DFT results

RhCuAl4 in #166
functional: DFT-PBEsol
remark: without LO-TO splitting
ω_max(Γ): 302 1/cm

H4SnNBr3 in #146
functional: DFT-r2SCAN
m_h* (harmonic average over directions): 0.397 m_e

anti-K2NiF4-type Ca4Bi2O
functional: DFT-PBEsol
remark: doubtful
average electronic part of the relative permittivity: 10.59
static refractive index n(0) averaged over directions: 3.255

AuGaTe2 in I-42d
functional: Hartree-Fock
volume: 32.8 Å³ per atom

ScGaAlN3 in #44
functional: DFT-PBEsol
calculated bandgap: 1.61 eV

Mg5NbO6 in #12
functional: vdW-DF-cx
remark: doubtful: a missing or small moment may come from starting with too little spin, or none
density of states N(E) averaged over approximately E_F ± 0.4 eV: 0.570 states/eV per atom

Pt2Au in #227
functional: DFT-r2SCAN
theoretical density: 19.07 g/cc
average nearest-neighbor distance: 2.775 angstrom
cell length a: 7.422 angstrom
average nearest-neighbor distance at the 6-coordinate Pt site: 2.624 angstrom

BaAg2SnS2Se2 in #5, under biaxial strain of +2% in the (001) plane, other dimensions fixed
functional: TM
calculated bandgap: 0.41 eV